First-principles data

Formula  Symmetry  Method  Result
orthorhombic Ag₄Bi₂O₅  No. 52  r²SCAN  B/G ratio 2.28; longitudinal speed of sound 2.79 km/s; transverse sound velocity 1.47 km/s; Debye velocity 1.64 km/s; θ_Debye 192 K; amorphous limit of the lattice thermal conductivity 0.49 W/m-K
monoclinic SrCa₃Au  No. 11  r²SCAN  CIELAB lightness L* 85; a* value 1; CIELAB b* 5; C*_ab 5
La3Au4Si4  Immm  r²SCAN  CIELAB lightness L* 74; a* value 0.00; CIELAB b* 3; C*_ab 3
tetragonal Fr₃PoF₈  No. 121  r²SCAN  mean Bader atomic volume of francium 41.2 Å3; mean Bader atomic volume of polonium 11.9 Å3; mean Bader atomic volume of fluorine 15.5 Å3